| Formula | Case | Theory | Remark | Result |
|---|---|---|---|---|
| Si(100)-(2×1), with one H on each dimer atom | one impact of a neutral 50 eV Ar atom, incident at 75° from the normal, on a line that passes 1.98 Å from H 1.4 Å above the top and 1.01 Å from H 1.4 Å above the top, slab at 0 K | PBEsol on r2SCAN geometries | not checked against measurements; a longer run might end differently; one trajectory, not a mean | lasting energy change (of the relaxed slab and whatever left it, at rest, over the untouched slab and the free projectile) 2.50 eV |
| amorphous SiO$_2$ with surface densities of 2.1 OSi(CH3)3 per nm² and 2.1 OH per nm² | one impact of a neutral 25 eV Ar atom, incident along the normal, on a line that passes 1.65 Å from H 1.5 Å above the top and 0.92 Å from O 1.2 Å below the top, slab at 0 K | DFT (r2SCAN) | not checked against measurements; one trajectory, not a mean; a learned potential made the glass | lasting energy change (of the relaxed slab holding the Ar and whatever left it, at rest, over the untouched slab and the free projectile) 3.16 eV |